formula; symmetry; experiment; functional; remark; calculated bandgap energy [eV]
Sc4TeSe2; Cmcm, No. 63; -; r2SCAN+rVV10; -; 0.0
LiMnPd14S16; P1; -; r²SCAN; -; 0.2
La2(CN2)3; C2/m; -; HSE06; -; 3.8
AlMnN2; I-42d, No. 122; -; HSE06; -; 0.6
zinc-blende BeS; F-43m; band gap 5.5 eV; HSE06; -; 4.1
Sb2SiTe4; R-3m; -; HSE06; without spin-orbit coupling; 0.3
Cu4Sc5Zr10N20; C2/m; -; r²SCAN; -; 0.0
LiSbSe2; Fd-3m, No. 227; -; DD-r2SCANH with spin-orbit coupling; -; 1.6